Calculated properties

ZnTi(BO3)2 [P21/c] / r²SCAN / E above hull: 72 meV atom⁻¹ / cohesion energy: 6.13 eV/atom / mass density: 4.08 g/cm³